CoRh6Ir intermetallic (P4/mmm)
functional: r2SCAN
magnitude of the Co spin magnetic moment with spin-orbit coupling: 2.17 μB

Y2TaRu3 (Cmmm)
functional: r2SCAN
Fermi-level DOS including spin-orbit effects: 0.28 per eV per atom
cohesive energy with SOC: 6.08 eV/atom

Sr3Ag9Zn2 intermetallic (Immm)
functional: r2SCAN
hyperbolic window width: 0.00 eV
mean interband ε″ (800–2500 nm): 45

TlAgB2Br8 (R-3)
functional: HSE06
computed band gap: 4.61 eV

Pt6CuGa (Fm-3m)
functional: r2SCAN
unscreened Drude plasma frequency ħω_p: 4.77 eV
lowest-energy plasmon: 22.05 eV
localised surface plasmon Q factor (−ε1/ε2) for 633 nm light: 0.13
solar absorptance αs (opaque): 31 %
daylight transmittance of a 10 nm film: 15 %
mean interband ε″ (800–2500 nm): 66

Ru2O5 (ruthenium oxide) (C2/m)
functional: r2SCAN
elastic tensor component C44: 45.4 GPa
elastic tensor component C55: 63.9 GPa
elastic tensor component C66: 41.1 GPa
elastic tensor component C15: -61.7 GPa
elastic tensor component C25: -6.2 GPa
elastic tensor component C35: -66.4 GPa

Fr2KLaCl6 (Fm-3m)
functional: r2SCAN+rVV10
enthalpy of formation: -2.51 eV/atom

CaNiZn (C2/m)
functional: r2SCAN
volume-specific absorption cross-section σ_abs/V of a small sphere in H₂O (400–700 nm): 23 μm²/μm³
volume-specific absorption cross-section σ_abs/V of a small sphere in H₂O (700–1350 nm): 6.9 μm²/μm³

Cs2AgPbF6 (cesium silver lead fluoride) (Fm-3m)
functional: r2SCAN
Re εr at 633 nm wavelength: 0.49
imaginary part of the relative permittivity at 633 nm: 0.14

Cu4SiP8 (I4_1/a)
functional: r2SCAN
elastic tensor component C16: -5.4 GPa

C18H17BrO4 (P-1)
functional: r2SCAN + spin-orbit coupling
valence-band spin-splitting energy: 0.00 meV
linear spin-splitting coefficient for holes: 0.00 eV Å
conduction-band spin splitting: 0.00 meV
conduction band spin splitting parameter αc: 0.00 eV Å

MnF3 (P21/c)
functional: HSE06
computed smallest direct band-gap energy Eg,dir: 2.79 eV

ordered LiSn0.5Ge0.5Se2 (Cm)
functional: r2SCAN
electronic band gap at the r2SCAN level without SOC: 1.72 eV

Mn2Pt8P (manganese platinum phosphide) (P4/mmm)
functional: r2SCAN
ρλ figure of merit along the worst transport axis: 13.6 ×10⁻¹⁶ Ω m²
current spin polarization: 29 %

KCdSbBr6 (P312)
functional: r2SCAN+rVV10
minimum Cd–Br interatomic distance: 2.78 Å
minimum Sb–Br interatomic distance: 2.82 Å
minimum K–Br interatomic distance: 3.23 Å

ThNi2Si2 (thorium nickel silicide) (I4/mmm)
functional: r2SCAN
L*: 74
color coordinate a*: -2
color parameter b*: 2
metric chroma C*ab: 3